## Fr3MnO4 in Imm2, orthorhombic
r2SCAN+U+rVV10 results
maximum spin moment within an atomic sphere: 1.56 μ_B

## Rb2MgZn3F12 in R-3m
DFT (r2SCAN) results
DOS at EF: 0.27 per eV per atom

## Na3Ce2USe6 in C2/m
r2SCAN+rVV10 results
magnetisation μ0M: 0.18 T

## Ce3As2N2 in C2/m, monoclinic
DFT (r2SCAN) results
electric field gradient (EFG) Vzz at arsenic nuclei: 10.7 ×10²¹ V/m²
EFG asymmetry parameter η at the As site: 0.00
absolute value of eQV_zz/h at the arsenic nucleus: 80.6 MHz
highest-frequency As NQR line: 40.3 MHz
electric field gradient (EFG) Vzz at nitrogen nuclei: 0.30 ×10²¹ V/m²
EFG asymmetry parameter η at the N site: 0.08